Computed values

wurtzite InN, In vacancy, q = -3 / HSE06 (partly with r2SCAN force constants) + T-matrix (remark: not checked against measurements; the defect's scattering is probably a little low; a charged defect's resonance can depend on the cell's size; a lower structure may have been missed; this charge state may not be the stable one) / minimum resonant phonon-scattering frequency, sharp or broad, from the phase shifts δ(ω) 2.5 THz